DFT (r2SCAN) gives Co solute at the Σ19(331)[1$\bar{1}$0] STGB in fcc Cu (occupying Cu lattice sites, 0.9 solutes per nm²) (remark: the solute's site lies off the boundary plane) a shortest Co–Cu interatomic distance of 2.44 Å and a dilation normal to the GB plane relative to the clean GB of 0.00 Å.